We ran DFT-PBEsol on Tl$_{4}$AgBr$_{3}$I$_{2}$ (space group No. 12) (remark: without LO-TO splitting) and found that its top optical phonon is 126 cm-1.
We ran DFT (LDA) on RbPBr6 (space group C2/m) (-1.5% biaxial strain in the (001) plane) (remark: without LO-TO splitting) and found that its top optical phonon is 367 cm-1.
When Ga$_{2}$SSe$_{2}$ (space group No. 109) is calculated with DFT-PBEsol (remark: without LO-TO splitting), the top optical phonon is 375 cm-1.
We ran HSE06+D3 on O1-nickel(IV) oxide (uniaxial strain ε = +0.8% along [1$\bar{1}$00]) (remark: without LO-TO splitting) and found that its top optical phonon is 707 cm-1.
When CsCl-type strontium monotelluride (space group No. 221) is calculated with PET-OMAD-S (machine-learned potential) (remark: without LO-TO splitting), the top optical phonon is 80 cm-1.
When AgCuCo$_{2}$O$_{4}$ (space group No. 187) (in the unit cell of AgCuFe$_{2}$O$_{4}$) is calculated with DFT-r2SCAN (remark: doubtful: it relaxed to a cell whose proportions differ from the given one's by over 8%; without LO-TO splitting), the top optical phonon is 633 cm-1.
We ran DFT-PBEsol on ZrNbWPd (space group No. 71) (uniaxial strain ε = -2% along [010]) (remark: without LO-TO splitting) and found that its top optical phonon is 255 cm-1.
We ran DFT-PBEsol on YGaP$_{2}$ (space group No. 115) (remark: without LO-TO splitting) and found that its top optical phonon is 335 cm-1.